Computed values

[vdW-DF-cx] CaO4Ti2 in Cmcm, No. 63, Sb substituting for Ti, sublattice concentration 1/12 (remark: doubtful: it includes the strain energy of another functional's geometry): substitution energy = 6.71 eV
[PBEsol] SrCa2Au in P4mm (remark: without LO-TO splitting): highest zone-center phonon frequency = 170 cm⁻¹
[HSEsol] Ca2Mg4Zn in R-3m, No. 166: calculated band gap = 0.00 eV
[PBEsol] Mo3W in Pm-3n, No. 223: density of states within about 0.4 eV of the Fermi level = 0.614 states/eV per atom
[HSE06] Zr6CuSb2 in P-62m: density of states within about 0.4 eV of the Fermi level = 0.583 states/eV per atom
[HSE06] CdHgZn3Te5 in Cm, (010) surface, 6.6 Å film: calculated smallest direct gap = 2.234 eV
[HSE06] O6TaTiV2 in R3, No. 146, neutral Ta antisite on the vanadium site (site 1 of 2), 40-site supercell (remark: doubtful): net spin moment of the cell = 14 μB, largest spin moment on one atom = 2.444 μB
[PBEsol] SnMoO4 in I41md, (110) surface, 4.7 Å film (remark: not the ground state; doubtful): largest spin moment on one atom = 0.000 μB
[r²SCAN-L] Sn9SrY2 in P4/mmm, No. 123: density of states within about 0.4 eV of the Fermi level = 0.484 states/eV per atom
[sX-LDA] Cl2HgO2Pb2(010) surface in C2/m, No. 12, 9.7 Å thick film: electron affinity = 3.14 eV
[r²SCAN+SOC] Al3B2As5 in I-4m2, Ge substituting for B, 1 in 10 (remark: doubtful: it includes the strain energy of another functional's geometry): substitution energy = 0.09 eV
[HSE06] LaRh2(10-10) surface in P63/mmc, No. 194, 13.9 Å thick film: calculated band gap = 0.00 eV [experimental value: bulk LaRh2 (Fd-3m): band gap = 0 eV (a metal, no gap)]
[PET-OMat-S (machine-learned potential)] Ca4Cu in Cc, Zn substituting for Cu, 1 in 6: substitution energy = -0.32 eV
[HSE06] BrCsFI in I4/mmm, No. 139: mean electron effective mass = 0.42 electron masses
[PBEsol] Bi2CaNbO8(010) surface in Cmmm, No. 65, 7.1 Å thick film: density of states within about 0.2 eV of the Fermi level = 0.191 states/eV per atom
[PBEsol] EuFCl in P4/nmm: calculated widest gap near the Fermi level = 0.545 eV, calculated gap between filled and empty levels = 0.545 eV